DFT results

cubic Rb$_2$NaMoF$_6$(100) surface (Fm$\bar{3}$m), terminated by half a layer of Rb, with F beneath, from the bulk band edges / r²SCAN+U / electron affinity (EA) -0.47 eV
α-cesium chloride(321) surface, CsCl-terminated, with CsCl beneath, from the bulk band edges / hybrid DFT (HSE06) / electron affinity (EA) -0.01 eV
LaSb5O12 (R-3m), (01-12) surface, ending in 2 O over LaSb, from the bulk band edges / hybrid DFT (HSE06) / electron affinity (EA) 2.75 eV
monoclinic Mg$_2$Ni$_3$O$_8$(001) surface (C2/m), O-terminated, with O and 2 Ni beneath, from the bulk band edges / r²SCAN+U / electron affinity (EA) 6.22 eV
BiOS (I4/mmm), (101) surface, ending in Bi over O, from the bulk band edges / r²SCAN+rVV10 / electron affinity (EA) 3.58 eV
tetragonal ZnMn$_2$F$_6$(001) surface (P4$_2$/mnm), ZnF$_2$-terminated, with MnF$_2$ beneath, from the bulk band edges / hybrid DFT (HSE06) / electron affinity (EA) 2.20 eV
Ba2Al2S5 (C2/c), (110) surface, ending in S over Ba, from the bulk band edges / hybrid DFT (HSE06) / electron affinity (EA) 1.73 eV
rhombohedral Ca$_4$RuO$_6$(01$\bar{1}$2) surface (R$\bar{3}$c), terminated by half a layer of Ca, with O beneath, from the bulk band edges / DFT (r2SCAN) (remark: The ionisation energy lies outside the usual range, so it may be wrong) / electron affinity (EA) 0.70 eV
tetragonal ZnBeSe$_2$(100) surface (P$\bar{4}$m2), ZnSe-terminated, with BeSe beneath, from the bulk band edges / hybrid DFT (HSE06) / electron affinity (EA) 2.63 eV
Tl2Te3 (C2/c), (100) surface, ending in Tl over Te, from the bulk band edges / r²SCAN+rVV10 / electron affinity (EA) 3.67 eV
tetragonal BaCa$_4$Cu$_2$N$_4$(001) surface (P4/ncc), terminated by 4 Ca, with 4 N beneath, from the bulk band edges / DFT (r2SCAN) / electron affinity (EA) 1.74 eV
triclinic CsKMo$_3$O$_{10}$(001) surface (P$\bar{1}$), O-terminated, with Cs beneath, from the bulk band edges / hybrid DFT (HSE06) / electron affinity (EA) 2.83 eV
trigonal Rb$_3$Sb$_2$Br$_9$(10$\bar{1}$2) surface (P$\bar{3}$m1), terminated by half a layer of Br, with Sb beneath, from the bulk band edges / hybrid DFT (HSE06) / electron affinity (EA) 3.77 eV
tetragonal copper cadmium germanium sulfide (Cu$_2$CdGeS$_4$) (I$\bar{4}$2m), (001)-oriented surface, terminated by half a layer of Cu, with 2 S beneath, from the bulk band edges / DFT (r2SCAN) / electron affinity (EA) 4.19 eV
orthorhombic CaPdPt$_2$O$_6$(131) surface (Cmmm), O-terminated, with CaPtO$_2$ beneath, from the bulk band edges / DFT (r2SCAN) / electron affinity (EA) 4.72 eV
defect chalcopyrite HgAl$_2$Te$_4$(001) surface, terminated by half a layer of Al, with 2 Te beneath, from the bulk band edges / r²SCAN+rVV10 / electron affinity (EA) 4.63 eV
monoclinic C$_6$H$_4$Cl$_3$CsN$_2$O$_3$(010) surface (P2$_1$/m), O-terminated, with H beneath, from the bulk band edges / hybrid DFT (HSE06) / electron affinity (EA) 1.88 eV
tetragonal BaMg$_2$Sb$_2$(101) surface (I4/mmm), Sb-terminated, with Mg beneath, from the bulk band edges / hybrid DFT (HSE06) / electron affinity (EA) 3.93 eV
Na3MgHP2O8 (P-1), (010) surface, ending in half a plane of NaMg over 2 O, from the bulk band edges / DFT (r2SCAN) / electron affinity (EA) 0.21 eV
9R-cesium nickel fluoride(10$\bar{1}$1) surface, Cs-terminated, with F beneath, from the bulk band edges / r²SCAN+U / electron affinity (EA) 1.48 eV
tetragonal Rb$_2$HgO$_2$(101) surface (I4/mmm), Rb-terminated, with O beneath, from the bulk band edges / DFT (r2SCAN) / electron affinity (EA) 0.70 eV
orthorhombic Gd$_2$NCl$_3$(100) surface (Pbcn), Cl-terminated, with Gd beneath, from the bulk band edges / hybrid DFT (HSE06) / electron affinity (EA) 2.78 eV
rhombohedral chromium borate (CrBO$_3$) (R$\bar{3}$c), (01$\bar{1}$8)-oriented surface, O-terminated, with CrBO beneath, from the bulk band edges / hybrid DFT (HSE06) / electron affinity (EA) 3.16 eV
C12H10O2PbS2 (P21/c), (102) surface, ending in half a plane of H over half a plane of H, half a plane of HC, half a plane of C, half a plane of CS, half a plane of C, half a plane of C, half a plane of O, half a plane of PbH2C2, half a plane of O, half a plane of C, half a plane of C, half a plane of CS, half a plane of C, half a plane of HC, half a plane of H, half a plane of H and H, from the bulk band edges / hybrid DFT (HSE06) / electron affinity (EA) 3.41 eV